Within r²SCAN, C at the Σ5 (310)[001] symmetric tilt grain boundary in fcc Rh (most stable interstitial site, one solute atom per 0.91 nm²) (remark: this method missed its lab check) is found to have an impurity segregation energy, bulk Rh interstitial site as zero (negative = exothermic segregation) of -0.87 eV.